DFT-PBE gives BaCaTi2O6 in P4/mmm (+3.6% shear strain between [110] and [001]) an electron band mass of 0.60 m₀. LAK gives Nb5Ge3 in I4/mcm (-4.5% biaxial strain in the (110) plane) an electronic density of states near the Fermi level (within about 0.4 eV) of 0.384 states/eV per atom. DFT-PBE predicts that Lu2Ni3Si5 in Ibam has a distance from silicon to the furthest atom in its first coordination sphere of 2.547 Å. rigid-ion Morse (force field) predicts that ordered Zr0.25Ti0.75O2 in #65 (under +3% shear between [100] and [010]) (remark: without LO-TO splitting) has a highest optical phonon frequency at Γ of 918 cm-1. DFT-PBE predicts that ZnSiN2 in P-6m2 has a bulk modulus K of 180 GPa. DFT (r2SCAN) predicts that Ti2Ni2GeSi in #11 (+1% biaxial strain in (010), no Poisson relaxation) (remark: doubtful: the average over energy may be far from the value at the Fermi level itself, and can even change the other way) has an electronic density of states near the Fermi level (within about 0.4 eV) of 0.499 states/eV per atom. SevenNet-0 (machine-learned potential) predicts that Cu2NiS3 in #187 (remark: without LO-TO splitting) has a highest optical phonon frequency at Γ of 382 cm-1. r2SCAN+rVV10 predicts that Cs2PbZnBr6 in #25 has a volume per atom of 36 Å³/atom.